Within PBEsol on r2SCAN geometries, 1/3[2-1-10](01-11) slip in SnAu [No. 194] (d = 1.30 Å between the atomic planes on either side of the cut) (remark: not checked against measurements) is found to have a unstable stacking fault energy (relaxed only along the normal) of 772 mJ/m².
Within r2SCAN ΔSCF on r2SCAN+rVV10 geometries, a surface Hf atom (bonded to 6 O, and to F of the adsorbate; 3.2 Å below the adsorbate-free surface's top heavy atom; one of 2 alike) beside intact adsorbed HfF4 on amorphous HfO$_2$ surface at a coverage of 6.7 OH per nm² (θ = 0.84 nm⁻²) (remark: its lab check passed, but had no case like this; one small patch, and a learned potential made the glass; its calibration, in a metal, may not carry over; less sure for a transition metal in a compound) is found to have a core-level Hf 4f7/2 binding energy (from the vacuum level of the adsorbate-free surface, calibrated to one measured line) of 20.99 eV.
Within r2SCAN-D4//ωB97X-D3(BJ), the gas-phase dissociation MePO3H2 → PO(OH)2 + CH3 (parent molecule: methylphosphonic acid) (remark: not checked against measurements) is found to have a bond dissociation energy at 0 K of 3.61 eV.
Within PBEsol on HSE06 geometries, the (V$_{\mathrm{O}}$ + C$_{\mathrm{O}}$) complex in sapphire (Al$_2$O$_3$) (spin-1/2 center with charge +1 and roughly C1 symmetry) is found to have a net spin on all the Al atoms of 0.09 electrons, a net spin on all the C atoms of 0.71 electrons and a net spin on all the O atoms of 0.19 electrons.